Calculated properties

Formula & Space group & System & Functional & Density of states within about 0.4 eV of the Fermi level [states/eV per atom] \\
\hline
Rh3Pt5 & C2 & neutral Pt vacancy (next to 6 Pt and 6 Rh), 32-atom cell & PBEsol & 1.521 \\
BaCa₃Al₈ & R3m, rhombohedral & neutral point defect Ba_Ca (next to 12 Al, 3 Ba and 1 Ca), cell size N_atoms = 48 & optB88-vdW & 0.520 \\
Zr₄NiSn & P4/mcc, tetragonal & neutral point defect V_Ni, cell size N_atoms = 24 & r²SCAN & 1.099 \\
Pd₂In₃ & P3̄m1, trigonal & point defect Nb_Pd, doped with 16.7% niobium & r2SCAN+D3(BJ) & 0.422 \\